Calculated properties

PBEsol on HSE06 geometries predicts that the complex formed by an Al substitutional on Ti and an O monovacancy in rutile titanium(IV) oxide (charge +2, spin 1/2, about C1 symmetry, nucleus: Ti with 6 O at 1.80 to 2.20 Å, 2.2 Å from the atom with the most spin) has an isotropic HFCC of titanium-47 of 1.75 MHz, a ⁴⁷Ti anisotropic hyperfine coupling b (A∥ = a + 2b) of 0.13 MHz, an e²qQ/h of ⁴⁷Ti of 14.8 MHz and a ∫(ρ↑ − ρ↓) dV over the atom's Voronoi cell of -0.012 electrons.